First-principles data

compound & case & theory & remark & result \\
\hline
O interstitial in amorphous InGaZnO4 & at a site where it rests at charge 0 as a peroxide ion, with O bonded to In at 2.22 Å, and O bonded to Ga at 1.92 Å, Ga at 2.08 Å, In at 2.39 Å & DFT-r2SCAN & a learned potential made the glass; not checked against measurements, and a related check on crystals missed; a single hole may be bound too weakly; one site in one model; includes a lasting rearrangement of the glass & (0/-1) defect level below the bottom of the conduction band 1.13 eV; (-1/-2) defect level below the bottom of the conduction band 0.99 eV; (0/-1) defect level above the top of the valence band 0.41 eV; (-1/-2) defect level above the top of the valence band 0.55 eV \\
O-O dimer formed by self-trapped holes (peroxide, defect charge +2) in an amorphous oxide with cation ratio In:Ga:Zn = 4:1:1 & averaged over sites at the valence band maximum & DD-PBE0 & a learned potential made the glass; not checked against measurements, and a related check on crystals missed & (+2/0) defect level below the bottom of the conduction band 1.58 eV; (+2/0) defect level above the top of the valence band 1.38 eV \\
O vacancy binding two H atoms in amorphous In-Ga-O (In:Ga = 1:1) & avg. over sites & DFT-r2SCAN & a learned potential made the glass; not checked against measurements; the RPA puts such levels lower in energy & (+2/0) defect level below the bottom of the conduction band -0.63 eV; energy of the conduction band minimum relative to the (+2/0) transition level, after any downhill hop at each charge -0.60 eV \\
nitrogen-on-oxygen substitutional defect in amorphous indium-gallium-zinc oxide (In:Ga:Zn molar ratio of 1:1:2) & local environment of the original O: three Zn–O bonds (1.93, 2.01, 2.11 Å), one In–O bond (2.08 Å) & DFT-HSE06 & a learned potential made the glass; not checked against measurements, and a related check on crystals missed; a single hole may be bound too weakly; one site in one model & (+1/0) defect level below the bottom of the conduction band 0.75 eV; (0/-1) defect level below the bottom of the conduction band 0.61 eV; (+1/0) defect level above the top of the valence band 1.76 eV; (0/-1) defect level above the top of the valence band 1.90 eV \\